Simulation summary

With DFT-LDA, we obtain for the (101̄0) surface of Ti₂CuAl₃ (P6₃/mmc) (13.3 Å thin film) a density of states within about 0.2 eV of the Fermi level of 1.070 states/eV per atom and a largest spin moment on one atom of 0.000 μB. Calculations on a slab cut parallel to the (101) plane of Sr₂Ag₂In (slab thickness of about 9 Å, surface indexed in the ordered cell) with rev-vdW-DF2 yield a density of states within about 0.2 eV of the Fermi level of 0.634 states/eV per atom. With DFT (PBEsol), we obtain for a slab cut parallel to the (001) plane of Hf₂Pd₂Au (around 10 Å in thickness, indices relative to the ordered structure's axes, outermost Au exchanged for Ag) a density of states within about 0.2 eV of the Fermi level of 0.786 states/eV per atom. With vdW-DF3-opt1, we obtain for Ba2IrNiZn6 (R-3m) a density of states within about 0.2 eV of the Fermi level of 0.395 states/eV per atom. With r2SCAN+rVV10, we obtain for Ta₂Ti₃C₅ (Immm) a density of states within about 0.2 eV of the Fermi level of 0.268 states/eV per atom. Calculations on a slab cut parallel to the (110) plane of CV₂ (approximately 7 Å thick) with HSE06 hybrid DFT yield a density of states within about 0.2 eV of the Fermi level of 0.341 states/eV per atom. Calculations on the (100) surface of LaRhPdIn₂ (P4/nmm) (4.5 Å thin film) with vdW-DF3-opt1 yield a density of states within about 0.2 eV of the Fermi level of 0.576 states/eV per atom. Calculations on the (101̄0) surface of Hf₂Ni₄ZnIn (P3̄m1) (10.8 Å thin film) with optPBE-vdW yield a density of states within about 0.2 eV of the Fermi level of 0.574 states/eV per atom. With DFT (PBEsol), we obtain for the (112̄0) surface of TiIr₂RhAl₄ (R3̄m) (4.3 Å thin film) (remark: not the ground state; doubtful) a density of states within about 0.2 eV of the Fermi level of 0.627 states/eV per atom. With r2SCAN meta-GGA, we obtain for iridium monosilicide (IrSi) (P2₁/c) a density of states within about 0.2 eV of the Fermi level of 0.091 states/eV per atom. Calculations on the (11-20) surface of LaGa2Ge2 (P-3m1) (6.6 Å film) with DFT-LDA yield a density of states within about 0.2 eV of the Fermi level of 0.305 states/eV per atom. Calculations on rocksalt zirconium nitride (Fm3̄m) with r2SCAN+SOC yield a density of states within about 0.2 eV of the Fermi level of 0.324 states/eV per atom and a mean Fermi velocity of 10.36 10⁵ m/s.